DFT-HSE06 run on Al2 Ga2 Mg1 [I4/mmm] finished: density of electronic states g(E) within roughly 0.2 eV on either side of the Fermi level = 0.268 states/eV per atom
mBEEF run on Ta3Mo4 [R-3m] finished: density of electronic states g(E) within roughly 0.2 eV on either side of the Fermi level = 0.470 states/eV per atom
r2SCAN+SOC run on Ba1 Ge2 Ir2 La1 [P4mm] finished: density of electronic states g(E) within roughly 0.2 eV on either side of the Fermi level = 0.591 states/eV per atom
r2SCAN+SOC run on Ag1 Au1 Ni2 [Fm3̄m] finished: density of electronic states g(E) within roughly 0.2 eV on either side of the Fermi level = 1.045 states/eV per atom, max. atomic spin moment ms = 0.378 μ_B, magnitude of the largest atomic orbital magnetic moment = 0.050 μ_B
optB88-vdW run on Ga1 Rh2 Ta1 [P4/mmm] finished: density of electronic states g(E) within roughly 0.2 eV on either side of the Fermi level = 0.468 states/eV per atom, ⟨vF⟩ = 6.175 10⁵ m/s
DFT-PBEsol run on As3 Sc4 Se1 [Cmmm], cell parameters taken from Sc₄Sb₃Se finished: density of electronic states g(E) within roughly 0.2 eV on either side of the Fermi level = 0.319 states/eV per atom
DFT-PBEsol run on Ge3 Pb2 Sn3 [R3m] finished: density of electronic states g(E) within roughly 0.2 eV on either side of the Fermi level = 0.135 states/eV per atom
DFT-r2SCAN run on In2 S1 Sn1 Te2 [P3m1], cell parameters taken from In₂GeSTe₂ finished: density of electronic states g(E) within roughly 0.2 eV on either side of the Fermi level = 0.423 states/eV per atom
optB86b-vdW run on C4 Mo1 Ti4 W1 [Pm], -1.5% isotropic strain within the (001) plane finished: density of electronic states g(E) within roughly 0.2 eV on either side of the Fermi level = 0.311 states/eV per atom
SCAN run on B1 Ni2 [P6₃/mmc], cell parameters taken from Pt₂B finished: density of electronic states g(E) within roughly 0.2 eV on either side of the Fermi level = 0.650 states/eV per atom
DFT-HSE06 run on Ge1 Rh4 Si1 Ti2 [Cmmm], +1.5% isotropic strain within the (001) plane finished: density of electronic states g(E) within roughly 0.2 eV on either side of the Fermi level = 0.109 states/eV per atom, strain-induced change in total energy = 9.874 meV/atom, mean in-plane stress σ∥ (positive = tensile) = 7.543 GPa
DFT-PBEsol run on Ag3 Ca1 Ga2 [Cmmm], (001) in-plane biaxial strain of +2%, no out-of-plane cell relaxation finished: density of electronic states g(E) within roughly 0.2 eV on either side of the Fermi level = 0.362 states/eV per atom, mean in-plane stress σ∥ (positive = tensile) = 3.062 GPa
DFT-HSE06 run on NbIr3Si4 [R3] finished: density of electronic states g(E) within roughly 0.2 eV on either side of the Fermi level = 0.143 states/eV per atom, Voigt–Reuss–Hill shear modulus = 79.89 GPa, VRH-averaged elastic modulus E = 207.1 GPa, C11 = 300.9 GPa, C12 = 108.7 GPa, C13 = 113.7 GPa
HISS run on Lu3 S1 Sb2 [P3̄m1] finished: density of electronic states g(E) within roughly 0.2 eV on either side of the Fermi level = 0.229 states/eV per atom
WC run on Ge2 Ni1 [Fm3̄m] finished: density of electronic states g(E) within roughly 0.2 eV on either side of the Fermi level = 0.370 states/eV per atom, ⟨vF⟩ = 7.922 10⁵ m/s
DFT-r2SCAN run on Cu3 Y2 Zn1 [Cm] finished: density of electronic states g(E) within roughly 0.2 eV on either side of the Fermi level = 0.627 states/eV per atom, orientationally averaged unscreened plasma frequency = 3.958 eV, ρ0λ averaged over transport directions = 14.34 10⁻¹⁶ Ω m²